Calculations on a Zn atom (bonded to 4 O; 3.39 Å from the defect) at an O vacancy holding one H (charge +1; as H on metal; the missing O was bonded to 1 In, 1 Ga and 2 Zn; nearest metals Ga at 2.0 Å, Zn at 2.2 Å, Zn at 2.4 Å, In at 3.0 Å and Ga at 3.1 Å) in amorphous InGaZnO₄ (a-InGaZnO₄) with r2SCAN (remark: not checked against measurements; a learned potential made the glass; without the cell's charged background, about 0.2 eV higher per unit of positive charge; with the core hole its sign may differ) yield a Zn 1s binding energy shift in the initial-state approximation, relative to the Zn mean in the pristine film of 0.37 eV and an initial-state Zn 1s core-level binding energy shift relative to the same atom in the defect-free structure of 0.15 eV.